DFT results

Compound; Space group; Case; Functional; Remark; Result
ScGe2SbSe5; P3m1; sheet, 1 layer; LDA; doubtful: it includes the strain energy of another functional's geometry; E_form -0.6 eV/atom
(100)-oriented Ag2Pd surface; C2/m; 8.5 Å film; MACE-MPA-0 (machine-learned potential); -; surface energy σ 1.2 J m⁻²
monoclinic InSe; C2/m; sheet, 4 layers; LDA; -; valence band maximum below the vacuum level 5.7 eV
Pb4SeSTe2; P4/mmm; -; HSE06; doubtful: it includes the strain energy of another functional's geometry; excess enthalpy over a mechanical mixture of P4/mmm Pb2SeTe and P4/mmm Pb2STe 1.839 meV atom⁻¹
HgCs2S2; P2_1/c; Ag incorporated on the Hg sublattice (Ag_Hg), 1 in 6; PET-OMat-S (machine-learned potential); -; energy of substitution 0.9 eV
ordered Ge1.5Si1.5N4; R-3m; -; WC; -; "calculated largest energy gap near the Fermi level 2.600 eV; calculated E_LUMO − E_HOMO 2.600 eV"
Al2Th; Fd-3m; Ni incorporated on the Al sublattice (Ni_Al), 1 in 16; r2SCAN+rVV10; -; energy of substitution 0.1 eV
GaAlNP; P3m1; -; PBEsol; doubtful; "elastic constant C44 49.20 GPa; Hill-averaged Poisson ratio 0.286; empirical Vickers hardness estimate 8.254 GPa; longitudinal wave velocity of the polycrystalline aggregate 6.922 km/s; vt (polycrystal) 3.787 km/s; elastic-constant Debye temperature TD 505.0 K"
(11-20)-oriented Ga2InAs2Sb surface; P3m1; 6.4 Å film; r2SCAN; -; electron affinity χ 4.6 eV
(11-20)-oriented Al2InScN4 surface; P3m1; 8.3 Å film; PBEsol; -; valence band maximum below the vacuum level 4.8 eV
ordered In0.5Ga0.5Se; R3m; -; HSE06@PBE; doubtful: the step to a band edge, which was taken from another method's bands, may not hold here; calculated minimum direct band gap 0.746 eV
(11-20)-oriented AgCo surface; P-6m2; 4.1 Å film; RPBE; doubtful: it includes the strain energy of another functional's geometry; surface energy σ 1.1 J m⁻²